Simulation summary

We ran HSE06 on r2SCAN geometries on a Ga atom (bonded to 4 O; 3.79 Å from the defect) at interstitial H (charge -1; as H on metal; nearest metals Ga at 1.5 Å, Ga at 3.0 Å, Ga at 3.0 Å, Ga at 3.2 Å and Ga at 3.3 Å) in amorphous In-Ga oxide (In:Ga = 1:5) (remark: such values missed their lab check; a learned potential made the glass; usually not the lowest form at this charge) and found that its ⁷¹Ga quadrupole coupling C_Q (eQV_zz/h) is 23.7 MHz.
When a rocksalt MgO/ZnO (001) superlattice (2 and 1 cation planes in turn, stress-free, space group I4/mmm, pseudocubic axes a ≤ b, single domain at 0 K and fixed strain) is calculated with DFT-LDA (remark: not checked against measurements; r2SCAN+rVV10 misses the rise in permittivity seen in real (Be,Mg)O films), the directionally averaged static relative permittivity εr is 12.9, the cross-plane static dielectric constant κ is 12.3, the εs along a is 13.2, the zero-frequency dielectric constant for E ∥ b is 13.2 and the static permittivity εc is 12.3.
We ran r2SCAN+rVV10 on polar orthorhombic (Pca21) Hf0.5Zr0.5O2 with Ga on 12.5% of the cation sites and compensating vacancies on 3.12% of the O sites ((001) film at -2% biaxial strain, one quasi-random Hf14Zr14Ga4O62 cell, uniform polarization reversal with oxygen crossing the cation planes, through Pbcm) (remark: not checked against measurements; includes an atom's hop to another site) and found that its switching barrier Eb is 115.6 meV per formula unit, its ΔE(reversed − initial), same dopant site occupancy is 18.6 meV per formula unit and its half the switched polarization along c is 75.1 μC/cm2.
When the gas-phase reaction Hf(CH3O)3Cp + Si(OH)(NH2)3 → Hf(OSi(NH2)3)(CH3O)3 + CpH (second reactant: a molecular model of a silanol on nitride; surface modeled: silicon nitride) is calculated with ωB97M-V//ωB97X-D3(BJ) (remark: not checked against measurements; the new group bends back onto the metal, which a surface may not allow), the Gibbs free energy of reaction at 100 °C and 1 bar is -17.9 kJ mol⁻¹, the Gibbs free energy of reaction at 200 °C and 1 bar is -16.2 kJ mol⁻¹, the Gibbs free energy of reaction at 300 °C and 1 bar is -14.3 kJ mol⁻¹ and the Gibbs free energy of reaction at 400 °C and 1 bar is -12.2 kJ mol⁻¹.
We ran r2SCAN meta-GGA on Si substituting for Sb at the Ga core of a 90° Shockley partial in GaSb (space group F-43m, #216) (Burgers vector 1/6⟨112⟩, line along ⟨110⟩, glide plane (111), core structure: glide set, with the double-period reconstruction, one defect per 17.3 Å of line) (remark: this method missed its lab check in Si; only the best place tried, as it's hardly bound or is repelled; includes the potential of a charged line, which depends on the cell) and found that its binding energy to the dislocation in charge state -1 (positive = attractive) is -0.21 eV.
When ZnO:Cd (8.33 cat%), layered hexagonal structure with the layers fixed flat (clamped to the wurtzite phase's (0001) plane at +2% biaxial strain, one quasi-random Zn44Cd4O48 cell) is calculated with HSE06 on r2SCAN+rVV10 geometries (remark: this method missed its lab check), the calculated Eg (counting any defect levels) is 2.62 eV.
When an ordered monolayer of the carboxylic acid C8H8O2 (R-COOH → RCOO* + ½ H2, R = benzyl) on clean Ta(110) (3.72 molecules per nm², 2 per cell) is calculated with rev-vdW-DF2 (remark: this kind of calculation missed its lab check; a carboxylate has bent over, and binds through its carbon too), the film thickness from the topmost atom of the uncoated substrate to the topmost atom of the monolayer, ignoring hydrogen is 6.5 angstrom.
We ran ωB97M-V//ωB97X-D3(BJ) on the gas-phase conversion of BCl2OCH3 to BCl(OCH3)2 via protonolysis by CH3OH with release of HCl and found that its Eckart transmission coefficient for the highest-energy transition state at 100 °C is 1.3, its Eckart transmission coefficient for the highest-energy transition state at 200 °C is 1.2, its Eckart transmission coefficient for the highest-energy transition state at 300 °C is 1.1 and its Eckart transmission coefficient for the highest-energy transition state at 400 °C is 1.1.
We ran HSE06 hybrid DFT on a Ga vacancy near the interface between Al2SiO5 and GaN(0001) (6.1 Å into the GaN from interface 1, the Ga face, (0001), of GaN against Al2SiO5, at a site bonded to 4 N) (remark: one site in one model; a metastable level; the defect moves or rebonds away from this site; a broken-symmetry spin state; this method missed its lab check; includes rebonding) and found that its defect level above the GaN VBM for a change of charge from +2 to +1 with atoms frozen in the initial-state geometry is 2.88 eV, its E_relax after vertical transition (+2 → +1) is 1.21 eV and its mass-weighted displacement ΔQ between charge states +2 and +1 is 13.5 amu^½ Å.
We ran r2SCAN ΔSCF on r2SCAN+rVV10 geometries on an O atom (bonded to C and Al, and to Mg of the surface) of intact adsorbed AlMe2(OiPr) on pristine MgO(100) (coverage 0.71 per nm²) (remark: its lab check passed, but had no case like this) and found that its O 1s binding energy (referenced to the vacuum level of the adsorbate-free surface, calibrated to one measured line) is 535.64 eV, its O 1s relative binding energy (substrate line set to zero) is 1.77 eV, its initial-state contribution to the substrate-referenced oxygen 1s binding-energy shift is 1.18 eV and its O 1s core-level shift from the substrate line (final-state part only) is 0.59 eV.
When the band of the rock of CH3 bonded to Si (the lower in wavenumber of 2 such; 3 modes per cell) at the reacting site after the step O-H* + SiMe3(NC4H8) → O-SiMe2(NC4H8)* + CH4 on α-cristobalite SiO2(101) with 4.9 single silanols per nm² (1.6 nm² cell) is calculated with rev-vdW-DF2 (remark: not checked against measurements; the product may have lower forms; less sure, as it couples to atoms that were held), the integrated IR absorption intensity per cell, polarised along the surface normal is 7.3 km/mol.
We ran r2SCAN on r2SCAN+rVV10 geometries on the reaction Si-O + NH3 → Si-NH2 + H-O of one molecule with one Si-O bond in HfSiO4 in the amorphous state (at one 1.62 Å bond picked as typical, with the attacked Si bonded to 4 O, and the leaving O to 2 Si at an angle of 138° to the bond) (remark: barely checked against measurements; a learned potential made the glass; other bonds change too; probably about 0.2 eV too low, to judge by coupled cluster on molecules; the search is unsure in glasses with a metal) and found that its ΔE‡ (relative to the separated gas molecule and glass) is 2.55 eV.
We ran RPBE//r2SCAN+rVV10 on the reaction Ga(CH3)2* → GaCH3* + CH3* (decomposition of an adsorbed fragment; the group's CH3 moves to a surface Si atom that is three or more bonds from its site, and its Ga atom bonds to a surface Si atom that is two bonds from its site) at the two atoms of one dimer (Si-Ga(CH3)2 and Si-CH3) on otherwise clean Si(001)-2×1 (2.36 nm² cell) (remark: r2SCAN+rVV10 missed its lab check on barriers; a state with two lone dangling bonds may have a lower, spin-polarized form; the reference surface relaxed to a lower form) and found that its activation energy is 0.31 eV and its reverse activation energy is 1.10 eV.
We ran HSE06-D3(BJ)//r2SCAN+rVV10 on the etch step (*GeH)(*Si)2SiH + H(g) → (*GeH)(*Si)SiH2 + *Si• (H• breaking the Si-Si back bond) on Si0.5Ge0.5(100)-(2×1), with one H on each dimer atom (at a site with one Si that starts bonded to H at 1.49, Si at 2.35, Si at 2.36 and Ge at 2.46 Å, whose 2.36 Å bond breaks, 1.22 nm² cell) (remark: not checked against measurements; one random arrangement of the alloy) and found that its reaction energy ΔEr (product relative to isolated reactants) is -0.96 eV.
We ran ωB97M-V/SMD//B3LYP-D4 on aqueous W-O scission with HF2⁻ as the etching species (WO2(OH)-OWO2OH cluster for WO3) (3 further explicit waters, etchant at 1 mol/L, a path on which the metal first binds the new group) (remark: this method missed its lab check; includes the metal's uptake of water; the metal may hold too few waters; forms with a further bridge, which can be much lower, were left out) and found that its product-complex free energy at 25 °C, referenced to the free reactants is -82.8 kJ mol⁻¹.
We ran HSE06 ΔSCF on r2SCAN+rVV10 geometries on a C atom (bonded to 3 H and O; one of 4 alike) of intact adsorbed Hf(OMe)4 on β-Si3N4(0001) with 6.0 F and 6.0 NH per nm² (coverage 0.67 per nm²) (remark: not checked against measurements; at best metastable, as a reacted form is lower) and found that its C 1s core-electron binding energy shift (ΔCEBE) from C bonded to 3 H and O in an isolated Hf(OMe)4 molecule is -0.70 eV.
When the recoil ejection of Ge from the surface of Ge(111), with one H on each top Ge atom (kick along the outward normal to the Ge atom, which has 4 Ge-Ge bonds to the surface and lies 2.34 Å below the highest atom, 1.25 nm² cell at 0 K) is calculated with r2SCAN meta-GGA, the mean d_Ge-Ge to the surface prior to the kick is 2.44 angstrom.
We ran RPBE on chlorine diffusion along the (11-22)[1-100] symmetric tilt grain boundary in hexagonal close-packed ruthenium (remark: the same calculation in r2SCAN missed its lab check) and found that its segregation energy referenced to the solute's lowest-energy site in bulk Ru (negative values favor segregation) is -0.81 eV.
We ran LAK on r2SCAN geometries on a Ga atom (bonded to 5 O; 2.72 Å from the defect) at interstitial H (charge -1; as a hydroxyl; nearest metals Ga at 2.2 Å, Ga at 2.7 Å, Ga at 2.7 Å, Ga at 2.8 Å and In at 3.0 Å) in amorphous phase of In-Ga-Zn-O with 1:4:1 cation stoichiometry (remark: such values missed their lab check; a learned potential made the glass; metals trap two of the electrons, and in HSE06 such forms are almost never as stable as charge +1; includes a lasting rearrangement of the glass) and found that its ⁷¹Ga quadrupole coupling C_Q (eQV_zz/h) is -23.3 MHz.
We ran transition-state theory on rev-vdW-DF2//r2SCAN+rVV10 on the reaction N2H4 → NH2* + NH2* (dissociative adsorption) on clean Au(111) (1.16 nm² cell) (remark: r2SCAN+rVV10 missed its lab check on barriers) and found that its log10[k(300 °C)/s⁻¹], starting from the adsorbed state is 1.3 and its log10[k(400 °C)/s⁻¹], starting from the adsorbed state is 3.0.
We ran HSE06-D3//r2SCAN+rVV10 on adsorbed MoF6 on fluorinated bixbyite-phase Y2O3(111) with a bridging F density of 3.1 nm⁻² (coverage 0.52 per nm², intact) (remark: not checked against measurements; partly dissociated, with a bond stretched by over 18%; a bond of the surface opens) and found that its ΔE_ads (negative means binding) is -2.98 eV.
We ran LDA on r2SCAN+rVV10 geometries on an MFM capacitor at 0 V (ferroelectric: Pca21 Hf0.5Zr0.5O2 (111), both electrodes: Pt (111)) (6 cation planes thick, ordered alloy, fcc Pt strained to fit the film, abrupt single-domain model, polarization counted from cubic fluorite, with 1/2 O added for each outermost cation at its top interface, at the bottom electrode) (remark: the same calculation in r2SCAN+rVV10 missed its lab check; an electrode reconstructed; includes any change in the interface's bonding) and found that its change in electron Schottky barrier height on polarization reversal (P away from minus toward the electrode) is 0.20 eV.
When interstitial P in Zn2SnO4 (space group P4122) is calculated with r2SCAN meta-GGA, the nearest-neighbour P–O distance, charge state +5 is 1.53 angstrom, the nearest-neighbour P–O distance, charge state +3 is 1.57 angstrom and the nearest-neighbour P–O distance, charge state +1 is 1.58 angstrom.
When an O atom (bonded to 2 In and 2 Ga; 2.57 Å from the defect) at an O vacancy with one H 2.1 Å away (charge -1; as H on metal; the missing O was bonded to 2 Ga and 1 Zn; the metals nearest to the vacant site are Ga at 1.6 Å, Zn at 1.9 Å, Ga at 1.9 Å, Ga at 2.7 Å and Zn at 3.4 Å) in amorphous In-Ga-Zn oxide (In:Ga:Zn = 2:1:1) is calculated with r2SCAN meta-GGA (remark: not checked against measurements; a learned potential made the glass; it may ionize in a larger cell; metals trap two of the electrons, and in HSE06 such forms are almost never as stable as charge +1; without the cell's charged background, about 0.2 eV higher per unit of positive charge; with the core hole its sign may differ), the initial-state O 1s core-level shift (CLS) from the mean O binding energy in the defect-free film is 0.33 eV and the change in the atom's initial-state O 1s binding energy on introducing the defect is 0.07 eV.